Simulation summary

Crystal	Space group	System	Theory	Remark	Result	measured
Ni3GeSi5	Imm2	interstitial H	r2SCAN	-	binding energy of one added H atom -1.58 eV; volume that one added H atom takes up 7.0 Å³; change of the cell's net moment with one H atom added 0.00 μB	-
Si2OTeF4	Cmcm	-	r2SCAN+rVV10	-	density 3.27 g/cm³; energy above competing phases 76 meV/atom; cohesive energy 4.97 eV/atom	-
OsAlLaBaSiO₃	P4/nmm, tetragonal	-	r2SCAN	-	energy of formation -2.36 eV/atom	-
AuZr	P4/nmm, tetragonal	(111) facet	LDA	-	work function 4.16 eV	-
V₁₂Ag₁₁O₃₆	Cm, monoclinic	-	r2SCAN	-	bulk modulus 82 GPa	-
AlLaCaGeN₄	P2₁, monoclinic	-	HSE06	-	calculated band gap 4.07 eV	-
NbTi₃LaN₅	Pmm2, orthorhombic	-	r2SCAN	-	calculated band gap 0.00 eV	-
Zr₄HgN₃	R-3m, rhombohedral	(01-18) facet	r2SCAN	-	work function 3.00 eV	-
Bi₂VNb₄	I4/mmm, tetragonal	-	r2SCAN	-	density 9.20 g/cm³; energy above competing phases 89 meV/atom; cohesive energy 4.97 eV/atom; states at Fermi level 0.67 per eV per atom	-
Ti₃HfPb₄O₁₆	P2/c, monoclinic	-	r2SCAN+rVV10	-	energy of formation -2.24 eV/atom	-
Y₃K₃Sb₄	I-43d, cubic	-	r2SCAN	-	volume 37.1 Å³/atom	-
V₈Al₆NiMgO₃₂	R3, rhombohedral	-	HSE06	-	calculated band gap 2.54 eV	-
orpiment (As₂S₃)	P2₁/c, monoclinic	-	r2SCAN, without spin-orbit coupling, averaged at 300 K, over all directions	-	mean hole mass 0.90 mₑ	-
OsIrAl3	I4mm	-	r2SCAN	-	density 11.24 g/cm³; energy above competing phases 56 meV/atom; cohesive energy 5.95 eV/atom; states at Fermi level 0.21 per eV per atom	-
MoBa₃O₆	P1, triclinic	-	r2SCAN	-	net moment 0.00 μB/atom	-
Pt₇Ni₉	R-3m, rhombohedral	(0001) facet	r2SCAN	-	adsorption energy of whole H2O in r2SCAN -0.57 eV	-
UCaO₄	R-3m, rhombohedral	-	HSE06	-	calculated least direct gap 4.13 eV	-
InLiO₂	I4₁/amd, tetragonal	-	r2SCAN	-	electronic permittivity by r2SCAN 3.97	-
Re2B2C	P63/mmc	-	r2SCAN	-	net moment 0.00 μB/atom	-
PdIr₄RhMn₅	P4/nmm, tetragonal	-	r2SCAN	-	volume 13.7 Å³/atom	-
LaKTe₂	R-3m, rhombohedral	-	r2SCAN+rVV10	-	bulk modulus 29 GPa	-
Ir₃GeSi₂	Pnma, orthorhombic	(021) facet	r2SCAN	-	work function 4.89 eV	-
MgGeSb₂	I-42d, tetragonal	-	HSEsol	-	volume 30.6 Å³/atom	-
olivine-type GaYCaO₄	-	(010) facet	r2SCAN	-	surface energy 1.34 J/m2	-
CoO₂H	Pnma, orthorhombic	(110) facet, on: anion	r2SCAN+U	-	adsorption energy of H on an anion -0.97 eV	-
Zn3BeTe4	P-43m	-	HSE06	-	calculated least direct gap 2.81 eV; calculated band gap with spin-orbit coupling 2.47 eV	-
Cu₂PaSi₂	I4/mmm, tetragonal	-	r2SCAN	the magnetic order is undecided	largest atomic moment 0.22 μB; magnetisation 0.05 T; size of the spin polarisation at Fermi level 20 %; lead of parallel spins over the best other order 1 meV per magnetic atom	-
GaS	C2/m, monoclinic	-	r2SCAN	-	energy of formation -0.74 eV/atom	GaS (P63/mmc): formation enthalpy = -209.2 kJ/mol (298 K)
Pd₂LiO₄	I4₁/amd, tetragonal	-	r2SCAN	the magnetic order is undecided	largest atomic moment 0.28 μB; magnetisation 0.00 T; size of the spin polarisation at Fermi level 0.00 %; lead of parallel spins over the best other order -3 meV per magnetic atom	-
CdPoO₃	R-3, rhombohedral	(01-12) facet	r2SCAN	-	ionization energy 5.16 eV	-
Ti₂FeNiO₆	P1, triclinic	-	r2SCAN+U	-	energy of formation -2.54 eV/atom	-
WCS	P6₃mc, hexagonal	(10-10) facet	r2SCAN	-	work function 4.53 eV	-